DFT results

BeSeTeZn in No. 156
functional: GGA-PBEsol
bulk modulus: 60 GPa

Cd2O4SnZn in No. 38, at 6 GPa
functional: LDA
volume: 12.6 Å³ per atom

hcp rhenium in No. 194, +3% biaxial strain in the (11-20) plane
functional: GGA-PBE
strain normal to the (11-20) plane: -2.120 %

vanadium monoxide in No. 139, at 2 GPa
functional: RPBE
density of states within about 0.4 eV of the Fermi level: 0.491 states/eV per atom
largest spin moment on one atom: 2.033 μB

LiPbVF6 in P-31c
functional: PBE+U
largest spin moment on one atom: 1.890 μB

INa3S in No. 221, started as R32
functional: PBEsol+D3
formation energy: -1.36 eV per atom

GaInO3 in No. 146
functional: GGA-PBEsol
remark: doubtful
hole mass (harmonic mean over directions): 2.001 m_e

AlB4N4P in No. 160
functional: GGA-PBE
lattice constant a: 2.821 Å
lattice constant c: 34.91 Å
density: 3.256 g/cm³
mean distance to the nearest neighbour: 1.631 Å
shortest distance from P to its first shell of neighbours: 1.826 Å
longest distance from P to its first shell of neighbours: 1.971 Å